DFT results

Compound & Case & Functional & Remark & Transition-state energy (relative to the separated reactants) [eV] & Activation barrier (from the adsorbed state) [eV] \\
\hline
amorphous Si3N4 film surface with NH2 and NH site densities of 4.3 and 4.3 nm⁻², respectively & reaction [C2H2N3]* + HfCp(NMe2)3 → NMe2* + [C2H2N3]Hf(C5H5)(NMe2)2 (HfCp(NMe2)3 = (cyclopentadienyl)tris(dimethylamido)hafnium) at a full inhibitor layer of 1,2,4-triazole (bound by triazole + NH2* → C2H2N3* + NH3; 3.4 per nm²), surface cell area 1.16 nm² & optB88-vdW//r2SCAN+rVV10 & not checked against measurements; from a constrained structure, not a true saddle; its edge-sharing tetrahedra may be unusually reactive; one patch of a glass that a learned potential made; the slab has a lower form & 0.12 & 1.18 \\